Computed values

We ran PBE on ZrTi2Cr2N5 (R3m) (+3% uniaxial strain along [0001], other dimensions held) and found that its mean NN distance is 2.135 Å, its shortest Cr nearest-neighbour distance is 2.101 Å and its longest Cr–neighbour distance in the first coordination sphere is 2.131 Å.
We ran PBEsol on KC (Immm) and found that its bulk modulus B is 22 GPa.
We ran PET-MAD-S 1.6 (machine-learned potential) on a sheet of MoSTe (+3% biaxial strain in its plane) (remark: without LO-TO splitting) and found that its maximum zone-center phonon frequency (no LO-TO splitting) is 375 cm-1.
We ran SevenNet-l3i5 (machine-learned potential) on Zn₂Si₂C₃ (R3m) and found that its formation energy is 0.38 eV/atom.
We ran PBE on ScIn₂GaO₆ (P-6m2) (external pressure of 4 GPa) and found that its volume change is -2.375 %.
When Ge3Si3N8 (Pm) is calculated with PBEsol, the shortest Ge nearest-neighbour distance is 1.799 Å and the longest Ge–neighbour distance in the first coordination sphere is 1.853 Å.
We ran PBE0@PBE on CdZnTe₂ (P3m1) (-1.5% [11-20] uniaxial strain) and found that its theoretical smallest direct gap is 2.228 eV.
We ran LDA on Pb₂CdSeTe₂ (P3m1) (external pressure of 3 GPa) and found that its elastic stiffness coefficient c44 is 38.56 GPa, its ν (Hill average) is 0.339, its isotropic aggregate V_P is 3.429 km s⁻¹, its transverse acoustic velocity v_T in polycrystalline form is 1.691 km s⁻¹ and its Debye temperature from elastic constants is 187.6 K.
When PbSnSb₂ (R3m) is calculated with PET-OMAD-S+D3(BJ) (machine-learned potential) (remark: without LO-TO splitting), the maximum zone-center phonon frequency (no LO-TO splitting) is 193 cm-1.
When In₃AlN₄ (P3m1) is calculated with LDA, the theoretical band gap is 0.28 eV.
When Au₄InSn (R3) is calculated with PBEsol, the mean atomic volume is 19.4 Å^3/atom.
We ran SCAN on a sheet of W3Se4 and found that its density of states N(E) averaged over approximately E_F ± 0.2 eV is 0.387 states/eV per atom.
When rock-salt GeSe (Fm-3m) is calculated with rVV10, the Debye temperature from elastic constants is 321.4 K.
We ran PBEsol on Ti₂CuAl (Cmmm) (external pressure of 4 GPa) and found that its theoretical band gap is 0.00 eV.
We ran PET-MAD-S 1.6 (machine-learned potential) on Sr₂PH (P4/mmm) and found that its G_H is 27.86 GPa, its VRH Young's modulus is 68.42 GPa, its elastic stiffness coefficient c11 is 90.77 GPa, its elastic stiffness coefficient c12 is 30.17 GPa, its elastic stiffness coefficient c13 is 8.55 GPa and its elastic stiffness coefficient c33 is 101.4 GPa.
When CuBS2 (I-42d) (-2.4% biaxial strain in the (001) plane) is calculated with PBEsol, the static ε_r is 9.8.
We ran GFN1-xTB (tight binding) on Co₄GeSi₃ (R3) (+1.5% [0001] uniaxial strain) and found that its lowest optical-branch frequency at the BZ center (negative for an imaginary mode) is 142.8 cm-1.
We ran RPBE on CdTiN₂ (R-3m) and found that its theoretical smallest direct gap is 1.185 eV.
We ran PET-MAD-S 1.6+D3(BJ) (machine-learned potential) on SnSSe (P-3m1) ((0001) biaxial strain, ε = +1.5%) and found that its lowest optical-branch frequency at the BZ center (negative for an imaginary mode) is 26.65 cm-1.
We ran PBE on Ga₂AlN₂P (P3m1) ((0001) biaxial strain, ε = -0.75%) and found that its theoretical band gap is 0.00 eV.
When RhSb₃ (Im-3) is calculated with PBEsol, the G_H is 56.46 GPa, the VRH Young's modulus is 142.6 GPa, the elastic stiffness coefficient c11 is 193.5 GPa, the elastic stiffness coefficient c12 is 53.69 GPa, the elastic stiffness coefficient c44 is 48.92 GPa and the ν (Hill average) is 0.263.
We ran PBEsol on YScInN₃ (Imm2) and found that its mean atomic volume is 12.7 Å^3/atom.
We ran MACE-MPA-0 (machine-learned potential) on Hf₂WMo₃N₆ (P3m1) (external pressure of 6 GPa) and found that its mean atomic volume is 10.5 Å^3/atom.
When HfW₂N₃ (P-3m1) (cell parameters taken from HfNb₂N₃) is calculated with PBE, the mean NN distance is 2.205 Å and the average W-site bond length (6 nearest neighbors) is 2.227 Å.